Calculated properties

crystal	case	method	remark	ΔE$_B$(Hf 4f7/2) relative to the substrate line [eV]	initial-state contribution to the Hf 4f7/2 core-level shift relative to the substrate peak [eV]	Hf 4f7/2 final-state shift vs. the substrate line [eV]
fluorinated monoclinic HfO2(-111), with 18.3 F per nm²	surface Hf atom (bonded to 4 F and 4 O, and to N of the adsorbate; 2.5 Å below the adsorbate-free surface's top heavy atom) beside intact adsorbed benzotriazole, coverage 0.76 per nm²	r2SCAN ΔSCF on r2SCAN+rVV10 geometries	its lab check passed, but had no case like this; the surface is metastable, as it has a lower form; a bond of the surface opens; less sure for a transition metal in a compound	1.06	1.01	0.05